Calculated properties

DD-PBE0 on HSE06 geometries gives the P–H complex (P_Si–H_i) in low quartz (SiO2) (charge -1, spin 1/2, about C1 symmetry, nucleus: P with 1 H at 1.44 Å and 4 O at 1.67 to 1.77 Å, part of the defect and with the most spin) (remark: this charge is never the stable one; the isotropic part lacks core polarization) an isotropic ³¹P hyperfine coupling a of 2596 MHz and an axial ³¹P hyperfine coupling b (A∥ = a + 2b) of 158 MHz.